Task: estimate the PBEsol+DMFT result for Ni2PtMn (P4/mmm).
Answer: largest local d moment surviving at long times in the paramagnet 3.674 Bohr magnetons and largest unscreened (instantaneous) d-shell local moment 3.817 Bohr magnetons

Q: What does PBEsol+DMFT give for C54 NbSi2 (Fddd)?
A: The largest local d moment surviving at long times in the paramagnet is 0.022 Bohr magnetons, the largest unscreened (instantaneous) d-shell local moment is 1.709 Bohr magnetons and the ratio of the quasiparticle effective mass to the band mass is 1.064.

Task: estimate the PBEsol+DMFT result for NiGe3Se2Te2 (Cm) (on the lattice of SnGe3Se2Te2).
Answer: largest local d moment surviving at long times in the paramagnet 0.432 Bohr magnetons, largest unscreened (instantaneous) d-shell local moment 1.041 Bohr magnetons and ratio of the quasiparticle effective mass to the band mass 1.529

Task: estimate the PBEsol+DMFT result for Ru2Al3 (I4/mmm).
Answer: largest local d moment surviving at long times in the paramagnet 0.000 Bohr magnetons, largest unscreened (instantaneous) d-shell local moment 1.364 Bohr magnetons and ratio of the quasiparticle effective mass to the band mass 1.079

Q: What does PBEsol+DMFT give for V2MoRuN2 (C2)?
A: The largest local d moment surviving at long times in the paramagnet is 0.169 Bohr magnetons, the largest unscreened (instantaneous) d-shell local moment is 1.776 Bohr magnetons and the ratio of the quasiparticle effective mass to the band mass is 1.235.

Q: What does PBEsol+DMFT give for HfZrMn4 (F-43m)?
A: The largest local d moment surviving at long times in the paramagnet is 0.817 Bohr magnetons, the largest unscreened (instantaneous) d-shell local moment is 2.180 Bohr magnetons and the ratio of the quasiparticle effective mass to the band mass is 1.847.

Q: What does PBEsol+DMFT give for V4Co4SiGe3 (P-43m)?
A: The largest local d moment surviving at long times in the paramagnet is 0.070 Bohr magnetons and the largest unscreened (instantaneous) d-shell local moment is 1.852 Bohr magnetons.

Task: estimate the PBEsol+DMFT result for Sr2RuGa (R3m) (-0.75% biaxial strain in the (0001) plane).
Answer: largest local d moment surviving at long times in the paramagnet 0.097 Bohr magnetons, largest unscreened (instantaneous) d-shell local moment 1.376 Bohr magnetons and ratio of the quasiparticle effective mass to the band mass 1.087

Q: What does PBEsol+DMFT give for SrNi (P63/mmc)?
A: The largest local d moment surviving at long times in the paramagnet is 0.149 Bohr magnetons, the largest unscreened (instantaneous) d-shell local moment is 0.898 Bohr magnetons and the ratio of the quasiparticle effective mass to the band mass is 1.452.

Q: What does PBEsol+DMFT give for A15 Nb3Si (Pm-3n)?
A: The largest local d moment surviving at long times in the paramagnet is 0.171 Bohr magnetons, the largest unscreened (instantaneous) d-shell local moment is 1.727 Bohr magnetons and the ratio of the quasiparticle effective mass to the band mass is 1.116.

Task: estimate the PBEsol+DMFT result for PtPdTe3S (P3m1).
Answer: largest local d moment surviving at long times in the paramagnet 0.059 Bohr magnetons, largest unscreened (instantaneous) d-shell local moment 0.891 Bohr magnetons and ratio of the quasiparticle effective mass to the band mass 1.026

Q: What does PBEsol+DMFT give for BaNiGa2 (R-3m) (on the lattice of BaIrGa2)?
A: The largest local d moment surviving at long times in the paramagnet is 0.062 Bohr magnetons, the largest unscreened (instantaneous) d-shell local moment is 0.980 Bohr magnetons and the ratio of the quasiparticle effective mass to the band mass is 1.110.

Q: What does PBEsol+DMFT give for MnRhPtAl (F-43m)?
A: The largest local d moment surviving at long times in the paramagnet is 3.907 Bohr magnetons and the largest unscreened (instantaneous) d-shell local moment is 4.012 Bohr magnetons.

Task: estimate the PBEsol+DMFT result for manganese hexafluorotitanate (Fm-3m) (+2% uniaxial strain along [111], other dimensions held).
Answer: largest local d moment surviving at long times in the paramagnet 4.911 Bohr magnetons and largest unscreened (instantaneous) d-shell local moment 4.920 Bohr magnetons

Q: What does PBEsol+DMFT give for ZrMoP (P-62m)?
A: The largest local d moment surviving at long times in the paramagnet is 0.042 Bohr magnetons, the largest unscreened (instantaneous) d-shell local moment is 1.714 Bohr magnetons and the ratio of the quasiparticle effective mass to the band mass is 1.086.

Task: estimate the PBEsol+DMFT result for L12-ordered CoPt3.
Answer: largest local d moment surviving at long times in the paramagnet 1.764 Bohr magnetons and largest unscreened (instantaneous) d-shell local moment 1.980 Bohr magnetons

Task: estimate the PBEsol+DMFT result for Mn2Co3Al (Cmmm) (+2.25% biaxial strain in the (100) plane, other dimensions held).
Answer: largest local d moment surviving at long times in the paramagnet 3.345 Bohr magnetons and largest unscreened (instantaneous) d-shell local moment 3.548 Bohr magnetons

Q: What does PBEsol+DMFT give for VNb2CN2 (I4/mmm)?
A: The largest local d moment surviving at long times in the paramagnet is 0.405 Bohr magnetons, the largest unscreened (instantaneous) d-shell local moment is 1.820 Bohr magnetons and the ratio of the quasiparticle effective mass to the band mass is 1.339.

Q: What does PBEsol+DMFT give for ZrNbGe2Sb2 (P4mm)?
A: The largest local d moment surviving at long times in the paramagnet is 0.067 Bohr magnetons, the largest unscreened (instantaneous) d-shell local moment is 1.732 Bohr magnetons and the ratio of the quasiparticle effective mass to the band mass is 1.038.

Q: What does PBEsol+DMFT give for Heusler TaCo2Al (-0.75% biaxial strain in the (001) plane)?
A: The largest local d moment surviving at long times in the paramagnet is 0.488 Bohr magnetons, the largest unscreened (instantaneous) d-shell local moment is 1.455 Bohr magnetons and the ratio of the quasiparticle effective mass to the band mass is 1.873.

Q: What does PBEsol+DMFT give for baddeleyite titanium dioxide?
A: The largest local d moment surviving at long times in the paramagnet is 0.038 Bohr magnetons and the largest unscreened (instantaneous) d-shell local moment is 1.163 Bohr magnetons.

Q: What does PBEsol+DMFT give for SrRu3Ga2 (P6/mmm)?
A: The largest local d moment surviving at long times in the paramagnet is 0.419 Bohr magnetons, the largest unscreened (instantaneous) d-shell local moment is 1.555 Bohr magnetons and the ratio of the quasiparticle effective mass to the band mass is 1.470.

Q: What does PBEsol+DMFT give for HfRuAl2 (F-43m)?
A: The largest local d moment surviving at long times in the paramagnet is 0.046 Bohr magnetons and the largest unscreened (instantaneous) d-shell local moment is 1.467 Bohr magnetons.

Q: What does PBEsol+DMFT give for half-Heusler TiPtGe (F-43m)?
A: The largest local d moment surviving at long times in the paramagnet is 0.053 Bohr magnetons and the largest unscreened (instantaneous) d-shell local moment is 1.573 Bohr magnetons.